Task: estimate the r2SCAN result for orthorhombic MgNpRuO6 (space group Pmmn).
Answer: density ρ 7.23 g/cm^3, ΔE vs. competing phases 12 meV atom⁻¹, cohesive energy E_c 5.68 eV/atom and DOS(E_F) 0.11 per eV per atom

Q: What does r2SCAN give for Zn2TiMoN4 (space group Pm)?
A: The density ρ is 6.42 g/cm^3, the ΔE vs. competing phases is 156 meV atom⁻¹, the cohesive energy E_c is 4.68 eV/atom and the DOS(E_F) is 0.11 per eV per atom.

Task: estimate the r2SCAN result for tetragonal FeRhGa2 (space group I4/mmm).
Answer: density ρ 9.31 g/cm^3, ΔE vs. competing phases 108 meV atom⁻¹, cohesive energy E_c 4.30 eV/atom and DOS(E_F) 0.28 per eV per atom

Task: estimate the r²SCAN+rVV10 result for PdCu2Sb2 (space group C2/m).
Answer: density ρ 8.50 g/cm^3, ΔE vs. competing phases 35 meV atom⁻¹, cohesive energy E_c 3.84 eV/atom and DOS(E_F) 0.36 per eV per atom

Task: estimate the r²SCAN+rVV10 result for AgBi2GaO5 (space group P-1).
Answer: density ρ 7.98 g/cm^3, ΔE vs. competing phases 52 meV atom⁻¹ and cohesive energy E_c 4.19 eV/atom

Q: What does r2SCAN give for hexagonal V7CrGa4N4 (space group P63mc)?
A: The density ρ is 6.64 g/cm^3, the ΔE vs. competing phases is 29 meV atom⁻¹, the cohesive energy E_c is 4.98 eV/atom and the DOS(E_F) is 0.54 per eV per atom.

Task: estimate the r²SCAN+U result for monoclinic TaV2O6 (space group Pc).
Answer: density ρ 6.57 g/cm^3 and ΔE vs. competing phases 6 meV atom⁻¹

As measured, Bi2O3 (P21/c) has a cohesive energy of 1735.6 kJ/mol (298.15 K, enthalpy of atomisation at 298 K). As measured, Bi2O3 (α (bismite), P21/c) has a density of 9.371 g/cm³ (298 K, X-ray density).
Q: What does r2SCAN give for HP-Bi2O3?
A: The density ρ is 9.64 g/cm^3, the ΔE vs. competing phases is 35 meV atom⁻¹ and the cohesive energy E_c is 3.87 eV/atom.